Calculated properties

PdPbF₆ in R3̄ | GW (G₀W₀@HSE06) | calculated lowest direct bandgap: 5.533 eV
AgNO3 in R-3c | HSE06 hybrid DFT | calculated lowest direct bandgap: 3.876 eV
ordered Mg₀.₇₅Zn₀.₂₅O in Pm3̄m | HSE06 hybrid DFT | calculated lowest direct bandgap: 5.262 eV
CaGa₂P₂O₇ in R32 | evGW0@r2SCAN | calculated lowest direct bandgap: 6.488 eV
HgSiF6 in R-3 | HSE06 hybrid DFT | calculated lowest direct bandgap: 5.564 eV | G_VRH: 13.92 GPa | E_VRH: 33.80 GPa | single-crystal elastic constant C11: 34.45 GPa | single-crystal elastic constant C12: 1.02 GPa | single-crystal elastic constant C13: 18.11 GPa
BaBeGeO4 in Cm | HSE06 hybrid DFT | calculated lowest direct bandgap: 5.908 eV
rhombohedral BaTiO₃, under biaxial strain of -0.8% in the (112̄0) plane | HSE06 hybrid DFT | calculated lowest direct bandgap: 4.189 eV; vs measured: unstrained BaTiO3 (tetragonal, P4mm): smallest direct gap = 3.13 eV (single crystal, 298 K, from k^2 extrapolation, optical absorption edge)
CuCN in P6mm, on the lattice of AuCN | HSE06+D3(BJ) | calculated lowest direct bandgap: 3.106 eV
Sr₄SiGeO₈ in F222, strained +1.5% in shear between [100] and [001] | DFT-LDA | calculated lowest direct bandgap: 3.627 eV
monoclinic InNbO₄ | HSE12s+SOC | calculated lowest direct bandgap: 5.426 eV
SiC in Imm2, P = 4 GPa | r2SCAN meta-GGA | calculated lowest direct bandgap: 1.933 eV; vs measured: SiC (3C, F-43m) at ambient pressure: smallest direct gap = 6.0 eV (298 K)
Ba₃SnTi₂O₉ in P3̄m1 | HSE12s | calculated lowest direct bandgap: 4.511 eV
zinc-blende CdS, uniaxial [111] strain of +1.5%, laterally clamped | HSE06 hybrid DFT | calculated lowest direct bandgap: 2.066 eV; vs measured: unstrained CdS (sphalerite, F-43m): band gap = 2.4 eV
NaInS₂ in R3̄m | HSE06 hybrid DFT | calculated lowest direct bandgap: 3.041 eV
NaIrS₂ in R3̄m | DFT (PBEsol) | calculated lowest direct bandgap: 0.537 eV
Sn2TaNbO7 in Cm | DD-RSH-CAM | calculated lowest direct bandgap: 3.229 eV